Calculations on a regular Si-O bond near the SiO₂/Si(001) interface (0.7 Å into the amorphous SiO2 from interface 1, total charge 0, reaction: among the atoms of Si-O + HF, a step that breaks F-H and forms Si-F and O-H) with r2SCAN (remark: one path at one site in one model; a more direct path may be much lower; not checked against measurements) yield an activation energy of the reverse reaction of 0.39 eV.
With RPBE, we obtain for a regular bond between Si and O near the interface of monoclinic HfO₂(001) on non-crystalline SiO₂ (0.6 Å into the amorphous SiO2 from interface 1, total charge 0, reaction: Si-O + HF → Si-F + H-O) (remark: one path at one site in one model; the bonds that change differ from those named; an end point may not be fully relaxed; the path dips below its end; not checked against measurements) an activation energy of the reverse reaction of 1.08 eV and a reaction energy of 0.73 eV.
Calculations on the etch step (*NH)(*O)2SiF + HF(g) + NH3(g) → (*O)2SiF2···*NH2 + NH3(g) (HF adding across the Si-N back bond, with NH3 as the proton's relay; NH in place of one of the site's O neighbours) on α-cristobalite SiO₂(101) with 4.9 Q3 silanols per nm² (A = 1.63 nm² per surface cell) with HSE06-D3(BJ)//r2SCAN+rVV10 (remark: r2SCAN+rVV10 missed its lab check on barriers; a higher saddle may lie on the way; the saddle covers only a later part of the step; the saddle covers only part of the step) yield an Ea,rev (from the adsorbed products) of 0.20 eV.
With r2SCAN+rVV10, we obtain for the reaction NH2* + H2S → SH* + NH3 (surface group's replacement) on amorphous Si2N2O with 1.7 NH2, 3.4 OH and 3.4 NH per nm² (lateral cell size 1.18 nm²) (remark: not checked against measurements; a higher saddle may lie on the way; its edge-sharing tetrahedra may be unusually reactive; one patch of a glass that a learned potential made; the by-product is still bonded) an Ea,rev (from adsorbed products) of 0.18 eV.
With r2SCAN+rVV10, we obtain for the etch step (*Si)GeBr3 + H(g) → *Si• + GeHBr3(g) (H• breaking the last Ge-Si back bond, from the Ge side) on Si(111), with one H on each top Si atom (1.15 nm² cell) (remark: this method missed its lab check on barriers; its electronic state is in doubt; semilocal DFT tends to lower or remove radicals' barriers) an Ea,rev (from the adsorbed products) of 1.04 eV.
Calculations on the reaction SiH2Cl* + H* → SiH2* + HCl(g) (elimination from an adsorbed fragment; the group's Cl leaves with the other site's H) at the two atoms of one dimer (Ge-SiH2Cl and Ge-H) on Ge(001)-(2×1):H surface, apart from the reacting sites (lateral cell area of 2.56 nm²) with ωB97M-V//r2SCAN+rVV10 (remark: not checked against measurements; a lower path may exist; the path's product lies well above the lowest) yield an activation energy of the reverse reaction starting from the adsorbed products of 0.34 eV.
Calculations on an As dangling bond on an As–As pair whose other back-bonds go to two Ga, near the Al₂O₃/As-terminated GaAs(001) interface (1.6 Å into the GaAs from interface 2, the lower As-terminated (001) face of GaAs against Al2O3, total charge 0, reaction: As-H → H in one of that atom's back bonds) with RPBE (remark: one path at one site in one model; the bonds that change differ from those named; not checked against measurements) yield an activation energy of the reverse reaction of 0.99 eV.
Calculations on the ligand transfer Cl* + HCOOH → HCOO* + HCl, which hands HCOO to a top Hf atom (originally bonded to 4 O and 3 Cl) on chlorinated m-HfO₂(1̄11) with 9.2 Cl/nm² (A = 1.31 nm² per surface cell) with rev-vdW-DF2//r2SCAN+rVV10 (remark: r2SCAN+rVV10 missed its lab check on barriers; a far lower form of the product probably exists; a lower path may exist; includes the strain of a crowded layer) yield an Ea,rev (from the adsorbed products) of 0.30 eV.
With HISS, we obtain for a germanium dangling bond with two Si back-bonds and one Ge back-bond near the SiO₂/Si₀.₅Ge₀.₅(001) interface, Si₀.₅Ge₀.₅ relaxed (0.5 Å into the Si0.5Ge0.5 from interface 2, total charge 0, reaction: Ge-H + HCl → Ge-Cl + H2) (remark: one path at one site in one model; not checked against measurements) an activation energy of the reverse reaction of 1.22 eV.
Calculations on an As dangling bond (backed by two Ga and one In) near the interface of Al2O3 on In0.5Ga0.5As(110) (1.1 Å into the In0.5Ga0.5As from interface 2, the lower (110) face of In0.5Ga0.5As against Al2O3, total charge -1, reaction: As-H + H in a bond of the channel → bare As + H2) with HISS (remark: one path at one site in one model; the bonds that change differ from those named; the products have a lower arrangement; not checked against measurements) yield an activation energy of the reverse reaction of 1.72 eV.